First-principles data

- HgCs (P-1), (1 0 0) surface plane: r2SCAN Ead (intact H2O, r2SCAN) -0.57 eV
- palmierite-type V2Ba3O8: r²SCAN, of the electrons alone, at long wavelengths n_max − n_min 0.011, refr. index 1.918